{"compound": "CH2CNCCH adsorbed on Co/Si-terminated CoSi2(110)", "method": "rev-vdW-DF2", "shortest bond from adsorbate C to surface Si [Å]": 1.90, "shortest bond from adsorbate C to surface Co [Å]": 2.00, "shortest bond from adsorbate N to surface Si [Å]": 1.91, "C-H bond length within the adsorbate [Å]": 1.09, "longest C-C bond length within the adsorbate [Å]": 1.45, "longest C-N bond length within the adsorbate [Å]": 1.45}
{"compound": "CuAu-ordered GaAlAs2", "space_group": "P-4m2", "system": "Mn on Al's site, an ordered alloy, with the pure elements as reservoirs", "method": "rev-vdW-DF2 with HSE06 band edges", "remark": "not checked against measurements", "formation energy with Fermi level in mid gap [eV]": 1.53, "most stable charge with Fermi level in mid gap [e]": -1}
{"compound": "a-In–Ga–Zn–O with cation ratio In:Ga:Zn = 3:1:1", "system": "O atom (bonded to 1 In and 2 Ga; to 2 In and 2 Ga without the defect; 3.23 Å from the defect) at an O vacancy (charge 0; the missing O was bonded to 2 In and 1 Ga; nearest metals In at 1.4 Å, Ga at 1.8 Å, In at 2.9 Å, In at 3.3 Å and Zn at 3.5 Å)", "method": "r²SCAN", "remark": "not checked against measurements; a learned potential made the glass; includes a lasting rearrangement of the glass; with the core hole its sign may differ", "initial-state O 1s binding-energy shift (relative to its element's mean in the defect-free film) [eV]": 0.56, "initial-state O 1s binding-energy shift (relative to the same atom without the defect) [eV]": -0.05}
{"compound": "bare β-Si3N4(10-10)", "system": "surface N atom (bonded to 4 Si; 1.9 Å below the adsorbate-free surface's top heavy atom) beside intact adsorbed Hf(NMe2)4, coverage 0.76 per nm²", "method": "r2SCAN on r2SCAN+rVV10 geometries", "remark": "at best metastable, as a reacted form is lower; a bond of the surface opens", "Bader charge of N (ground state) [e]": -2.29, "Bader charge of N (with the core hole, counting its charge) [e]": -1.75}
{"compound": "alpha-quartz GeO2", "space_group": "P3121", "system": "interstitial Be, in the lowest form on its migration path", "method": "HSE06", "remark": "not checked against measurements", "relaxation volume (charge +2, Fermi level at the valence band top) [Å³]": -4.3, "relaxation volume (charge +2, Fermi level at the conduction band bottom) [Å³]": 13.6}
{"compound": "ZnSe:In (F-43m, N_In = 3.4×10²⁰ cm⁻³, 1.56% of Zn sites)", "system": "periodic charge-neutral doping, pristine r2SCAN lattice constants, SOC not included", "method": "LAK on r2SCAN geometries", "remark": "the same calculation in HSE06 missed its lab check; its carriers are neither clearly free nor bound", "calculated change in the band gap on doping (between the host-like band edges) [eV]": -0.072}
{"compound": "unmodified cobalt (0001)", "system": "ordered monolayer of the thiol C12H26S (R-SH → RS* + ½ H2, R = dodecyl), Γ = 4.76 molecules nm⁻², 1/cell", "method": "rev-vdW-DF2", "remark": "not checked against measurements", "reaction energy per molecule (from the uncoated surface and the gas, negative if favourable) [eV]": -2.64, "reaction energy per area (from the uncoated surface and the gas, negative if favourable) [eV/nm²]": -12.6, "work function of the uncoated surface [eV]": 5.22}
{"compound": "titanium carbide (TiC)", "space_group": "Fm3̄m", "system": "interstitial S atom (Sᵢ), most stable, S-for-C kick-out, S surrounded by 6 Ti, host C relaxed off lattice sites", "method": "r²SCAN", "Bader charge of S [e]": -1.24, "Bader volume of S [Å³]": 16.1}
{"compound": "trimolybdenum silicide (Mo₃Si)", "space_group": "Pm3̄n", "system": "interstitial P atom (Pᵢ), in equilibrium with PH₃ and H₂ at 1 bar each, compound phases excluded", "method": "PBEsol on rescaled r2SCAN geometries", "remark": "not checked against measurements", "log10 of the solubility in P atoms per host atom (100 °C)": -67.6, "log10 of the solubility in P atoms per host atom (400 °C)": -36.8, "log10 of the solubility in P atoms per host atom (800 °C)": -22.4}
{"compound": "clean α-quartz SiO₂(0001) terminated with Si–O–Si bridges", "system": "reaction NH3 → NH2* + H* (dissociative adsorption), lateral cell size 1.44 nm²", "method": "r2SCAN+rVV10", "remark": "one edge is a state of the slab's back", "highest occupied level of the slab (before the step, relative to vacuum) [eV]": -8.78, "lowest unoccupied level of the slab (before the step, relative to vacuum) [eV]": -2.26}
{"compound": "Mo(cyclo[CCHCHCHCHCH]) on Mo(321) with an C areal density of 7.2 nm⁻²", "system": "lateral cell area: 1.11 nm²", "method": "rev-vdW-DF2", "remark": "the surface itself rearranges; the layer rearranges into a higher form than its reference, and a lower one may exist", "net Bader charge on the adsorbate [e]": -0.98}
{"compound": "Sc/V-codoped ZrO₂ in the antipolar Pbca phase, 3.12 cation% Sc and 3.12 cation% V", "system": "cell and ions relaxed to zero stress, single Zr₃₀ScVO₆₄ SQS cell", "method": "HSE06 on r2SCAN+rVV10 geometries", "remark": "not checked against measurements", "energy relative to the polar Pca21 phase [meV per formula unit]": 8.0}
{"compound": "MgSe₂Zn", "space_group": "P4̄m2", "system": "Cu atom occupying a Zn lattice site (CuZn), ordered alloy", "method": "HSE06", "remark": "less sure for a partly filled d or f shell; the host's gap may be too narrow; this method missed its lab check", "transition level above valence band (0/-1) [eV]": 1.01, "transition level below conduction band (0/-1) [eV]": 1.93}
{"compound": "gaseous MgClI", "system": "name: chloroiodomagnesium", "method": "G0W0@ωB97X-D3(BJ)//ωB97X-D3(BJ)", "binding energy of occupied level 1 (counted from the highest, with levels of like energy grouped) [eV]": 10.2}
{"compound": "Fe on Ga's site with added H near the interface of SiO2 on the polar faces of GaN", "system": "3.2 Å into the GaN from its (0001) gallium-face interface with SiO₂ (interface 1)", "method": "r²SCAN", "remark": "one site in one model; its depth differs with its charge; not checked against measurements", "binding energy (positive if bound) relative to a free H atom (charge +1 before and after) [eV]": 3.16, "binding energy (positive if bound) relative to a free H atom (charge 0 before and after) [eV]": 2.33, "binding energy (positive if bound) relative to a free H atom (charge -1 before and after) [eV]": 1.90, "binding energy (positive if bound) relative to a free H atom (Fermi level at the VBM of GaN) [eV]": 3.07, "binding energy (positive if bound) relative to a free H atom (Fermi level at mid-gap of GaN) [eV]": 2.33, "binding energy (positive if bound) relative to a free H atom (Fermi level at the CBM of GaN) [eV]": 2.10}
{"compound": "boron nitride (BN)", "space_group": "F4̄3m", "system": "N antisite on the B site (NB), M_tot = 1 μ_B at q = -1, M_tot = 0 μ_B at q = -2, metastable state at q = -1", "method": "r²SCAN", "remark": "such energies were too low in their lab check", "vertical photoionization energy (electron release from charge -2) [eV]": 1.44, "vertical emission energy if radiative (hole capture at charge -2) [eV]": 3.55}
{"compound": "HfZrO4", "space_group": "Pc", "system": "W on Hf's site next to interstitial O, polar orthorhombic phase, Hf and Zr in alternate (001) planes, charge +1, spin 1/2, about C1 symmetry, nucleus: O with 1 W at 2.04 Å, 2 Zr at 2.15 to 2.34 Å and 1 Hf at 2.49 Å, 2.57 Å from the atom with the most spin", "method": "DD-PBE0 on HSE06 geometries", "remark": "this charge is never the stable one", "isotropic ¹⁷O hyperfine coupling a [MHz]": -3.17, "axial ¹⁷O hyperfine coupling b (A∥ = a + 2b) [MHz]": -3.06, "quadrupole coupling eQVzz/h of ¹⁷O [MHz]": -2.92, "net spin on the atom (in its Voronoi cell) [electrons]": 0.013}
{"compound": "GaSb:Bi (F-43m, N_Bi = 5.5×10²⁰ cm⁻³, 3.12% of Sb sites)", "system": "periodic doping, neutral charge state, lattice vectors held at pristine r2SCAN+rVV10 values, SOC off", "method": "r²SCAN", "remark": "not checked against measurements", "dopant scattering potential for electrons (rms matrix element times cell volume, between states 0.89 Å⁻¹ apart and 0.14 eV from the band edge) [eV Å³]": 21}
{"compound": "clean GaN(101̄0) surface", "system": "O atom (bonded to C, and to Ga of the surface) of intact adsorbed HCOOH, surface coverage 1.01 nm⁻²", "method": "HSE06 ΔSCF on r2SCAN+rVV10 geometries", "remark": "its lab check passed, but had no case like this; at best metastable, as a reacted form is lower", "core-level O 1s binding energy (from the vacuum level of the adsorbate-free surface, calibrated to one measured line) [eV]": 535.29}
{"compound": "metal–ferroelectric–metal stack (P4mm PbTiO₃ (001) film, RuAl (001) electrodes with Ru termination, short-circuited)", "system": "film of 16 cation layers, bottom termination TiO₂, top termination PbO, CsCl-structure RuAl electrodes matched to the film lattice, ideal abrupt interfaces, single-domain", "method": "r2SCAN+rVV10", "remark": "not checked against measurements; the electrode is strained by up to 8.0%; an energy is sensitive to spin", "energy difference between the polarities (polarized up minus down) [J/m²]": 0.42}
{"compound": "CH3C(CH)O adsorbed on Ir(100)", "method": "rev-vdW-DF2", "remark": "this method missed its lab check", "formation energy (against CH4(g), H2O(g) and H2(g)) [eV]": 1.82}
{"compound": "3C-SiC (space group F-43m) with 1.56% of the Si atoms replaced by B (7.6×10²⁰ cm⁻³)", "system": "periodic charge-neutral doping, pristine r2SCAN lattice constants, SOC not included", "method": "r²SCAN", "remark": "the same calculation in HSE06 missed its lab check", "calculated change in the band gap on doping (between the host-like band edges) [eV]": -0.033}
{"compound": "corundum (alumina)", "system": "H–Hf complex (Hᵢ–Hf_Al), charge +1, spin 1/2, about C1 symmetry, nucleus: Al with 6 O at 1.89 to 1.93 Å and 1 H at 1.93 Å, 1.93 Å from the atom with the most spin", "method": "HSE06", "remark": "this charge is never the stable one; the isotropic part lacks core polarization", "isotropic ²⁷Al hyperfine coupling a [MHz]": -17.9, "axial ²⁷Al hyperfine coupling b (A∥ = a + 2b) [MHz]": 0.78}
{"compound": "TiN(111), with a full layer of NH in the places of the next N", "system": "reaction N-H* + AlCl3 → N-AlCl2* + HCl (first ligand exchange), lateral cell area of 0.93 nm²", "method": "RPBE//r2SCAN+rVV10", "remark": "not checked against measurements", "adsorption energy before reaction (negative if bound) [eV]": -0.80, "reaction energy (from the separated reactants to the separated products) [eV]": -0.14, "reaction energy (from the separated reactants to the adsorbed products, before desorption) [eV]": -0.24, "desorption energy of the gaseous product [eV]": 0.10}
{"compound": "amorphous In-Ga oxide (In:Ga = 2:1)", "system": "O atom (neighbours In at 2.09 Å (which has 5 O), In at 2.11 Å (6 O), In at 2.28 Å (6 O), In at 2.46 Å (6 O)), defect-free, quenched sample 6", "method": "r2SCAN ΔSCF", "remark": "not checked against measurements; a learned potential made the glass", "core-level O 1s binding-energy shift (relative to its element's mean in the defect-free film) [eV]": -0.53}
{"compound": "hafnium oxide (HfO₂)", "space_group": "Pca2₁", "system": "H–La complex (Hᵢ–La_Hf), defect charge 0, C1 point symmetry", "method": "r²SCAN", "bond length H-O (at the defect) [Å]": 0.972, "distance H···O (to the nearest acceptor that the defect's H faces) [Å]": 1.913, "net spin moment [μB]": 0}
{"compound": "atomic N adsorbed as a layer on the Sc-terminated (010) face of ScSi", "system": "axes c < a < b, 5.2 N atoms/nm²", "method": "r2SCAN+rVV10 on rescaled rev-vdW-DF2 geometries", "remark": "the same calculation in rev-vdW-DF2 missed its lab check on pure metals", "mean adsorption energy per N atom (N taken from gaseous NH3 minus 3/2 H2, negative if exothermic) [eV]": -0.07}
{"compound": "RhH(CO)₄* → RhH(CO)₃* + CO* on Rh(111) precovered with 9.9 H atoms/nm²", "system": "lateral cell area: 1.01 nm²", "method": "optB88-vdW//rev-vdW-DF2", "remark": "the same calculation in rev-vdW-DF2 missed its lab check on clean surfaces' barriers; an adsorbed state may be short-lived; it may split as it lands", "activation barrier from the adsorbed reactant [eV]": 0.00}
{"compound": "beta-silicon carbide", "system": "vanadium atom occupying a Si lattice site, 3C polytype, charge -1, spin 1, about Td symmetry, nucleus: Si with 4 C at 1.89 Å, 5.34 Å from the atom with the most spin, mean of 12 alike", "method": "PBEsol on HSE06 geometries", "remark": "not a gapped ground state in this method", "net spin on the atom (in its Voronoi cell) [electrons]": 0.006}
{"compound": "extra rhodium atom in CH₂-bridged organosilicate glass (SiCOH) with a CH₂ bridge fraction of 0.25", "system": "defect charge -1, EF at mid-gap, mean over cells (lowest-energy site in each)", "method": "HSE06 on r2SCAN geometries", "remark": "not checked against measurements; the glass is a bond-switching model", "solution energy (against a free Rh atom) [eV]": -0.51}
{"compound": "single Pd atom inserted into an amorphous SiCN:H network with 39 at.% H", "system": "defect charge +1, energetically preferred site of each cell, arithmetic mean over cells", "method": "r²SCAN", "remark": "the glass is a bond-switching model", "Bader charge of Pd [e]": -0.03, "net spin moment [μB]": 1}
{"compound": "layered hexagonal (held flat) ZnO with Ca on 25% of the cation sites", "system": "clamped to the wurtzite phase's (0001) plane at 0% biaxial strain, one quasi-random Zn36Ca12O48 cell", "method": "HSE06 on r2SCAN+rVV10 geometries", "remark": "not checked against measurements", "energy relative to the wurtzite film [meV per formula unit]": 201.6}